Computed values

crystal	symmetry	case	theory	remark	result
hexagonal boron nitride	-	V$_{\mathrm{B}}$, at the measured lattice, charge -1, spin 1, about D3h symmetry, nucleus: B with 3 N at 1.40 to 1.47 Å, 1.4 Å from the atom with the most spin, mean of 6 alike	r²SCAN on HSE06 geometries	in a test radical the isotropic part was over 25% off the all-electron value	isotropic ¹¹B hyperfine coupling a -2.33 MHz; axial ¹¹B hyperfine coupling b (A∥ = a + 2b) 2.78 MHz
alpha-quartz SiO2	P3221	B on Si's site next to P on Si's site, charge +1, spin 1/2, about C1 symmetry, nucleus: B with 4 O at 1.39 to 1.51 Å, part of the defect, 1.47 Å from the atom with the most spin	PBEsol on HSE06 geometries	-	isotropic ¹¹B hyperfine coupling a -14.1 MHz; axial ¹¹B hyperfine coupling b (A∥ = a + 2b) -2.05 MHz; quadrupole coupling eQVzz/h of ¹¹B -0.98 MHz; net spin on the atom (in its Voronoi cell) -0.011 electrons